Calculated properties

At the HSE level, Ag4Au2TaNbS8 (P-4m2) (-2% biaxial strain in the (001) plane) shows a volume of 27 Å³/atom.
According to PET-OMat-S+D3(BJ) (machine-learned potential), BFCl₂ (Cmcm) has a volume of 23 Å³/atom.
According to GGA-PBEsol, La4Se3SCl4 (Pm) has a volume of 24 Å³/atom.
According to DFT-LDA, ordered Mg₀.₇₅Zn₀.₂₅O (Pmmm) has a volume of 9 Å³/atom.